Computed values

1. triclinic C7H8ClCuN3O2 (P-1, no. 2): r2SCAN+rVV10 main component Vzz of the EFG tensor at Cu -9.12 ×10²¹ V/m², η of the EFG at Cu 0.13, Cu NQCC (absolute value) 48.5 MHz, highest-frequency Cu NQR line 24.3 MHz, main component Vzz of the EFG tensor at Cl 9.86 ×10²¹ V/m², η of the EFG at Cl 0.75
2. monoclinic Zr2NiSi2 (C2/m, no. 12): DFT-r2SCAN interband ε2 at 3 eV 14, interband ε2 at 5 eV 11
3. Ra3CaTa2O9 (P-3m1): DFT-r2SCAN nearest-neighbour Ta–O distance 1.92 Å, nearest-neighbour Ca–O distance 2.31 Å, nearest-neighbour Ra–O distance 2.95 Å
4. Sc6GaAs2Se3 (C2/m): DFT-r2SCAN As NQCC (absolute value) 3.80 MHz, highest-frequency As NQR line 1.97 MHz
5. monoclinic La3Rh2Cu4 (C2/m, no. 12): DFT-r2SCAN shortest Cu–Cu distance 2.41 Å, nearest-neighbour Rh–Cu distance 2.51 Å, nearest-neighbour La–Rh distance 3.06 Å
6. monoclinic RbSrOs2O8 (C2/m, no. 12): DFT-r2SCAN m(Os) 0.13 Bohr magnetons
7. triclinic C2H4CdN8O2 (P-1, no. 2): r2SCAN+rVV10 distance to the convex hull 214 meV per atom, E_coh per atom 4.36 eV atom⁻¹, density ρ 2.78 g cm⁻³
8. TaMoN (P4/nmm): DFT-r2SCAN 5d-projected electron count per Ta site in the occupied bands 3.4, normalized first moment of the occupied Ta 5d projected density of states about EF -4.20 eV, 4d-projected electron count per Mo site in the occupied bands 5.1, normalized first moment of the occupied Mo 4d projected density of states about EF -2.84 eV, 2p-projected electron count per N site in the occupied bands 4.2, normalized first moment of the occupied N 2p projected density of states about EF -6.25 eV
9. rhombohedral Sn2O3 (R-3, no. 148): r2SCAN+rVV10 bulk modulus B0 40 GPa
10. tetragonal NbBe12 (I4/mmm, no. 139): DFT-r2SCAN number of interstitial electrons per formula unit 11.88
11. monoclinic KPb2CeBr8 (P2/m, no. 10): r2SCAN+U magnitude of the spin contribution to the cerium magnetic moment in the presence of SOC 1.00 Bohr magnetons, net spin magnetisation including spin-orbit coupling 0.99 μB per formula unit
12. tetragonal BaCu2O2 (I4_1/amd, no. 141): DFT-r2SCAN 5p-projected electron count per Ba site in the occupied bands 5.9, centre of gravity of the occupied Ba 5p states with respect to the top of the valence band -12.48 eV, 3d-projected electron count per Cu site in the occupied bands 9.6, centre of gravity of the occupied Cu 3d states with respect to the top of the valence band -1.74 eV, 2p-projected electron count per O site in the occupied bands 5.2, centre of gravity of the occupied O 2p states with respect to the top of the valence band -3.86 eV
13. tetragonal CePu4Co3 (P4/mbm, no. 127): DFT-r2SCAN CIE L* 82, colour parameter a* 1, b* value 0.00, C* 1
14. monoclinic Ni3Cu4Zn2 (C2/m, no. 12): DFT-r2SCAN C46 2.1 GPa
15. monoclinic Cs2SnP2Se6 (P2_1/c, no. 14): r2SCAN+rVV10 shifted to the HSE06 gap computed absorption onset relative to the band gap 0.08 eV, direct absorption edge (α = 10 μm⁻¹) 3.01 eV, optical absorption coefficient for vertical transitions at a wavelength of 589 nm 0.00 per μm, ideal solar cell efficiency for a 0.5 μm thick absorber with direct absorption only 7.3 %
16. cubic ScZrRuZn (F-43m, no. 216): DFT-r2SCAN real part of the dielectric constant at a wavelength of 633 nm 3.9, imaginary part of the dielectric function at 633 nm 17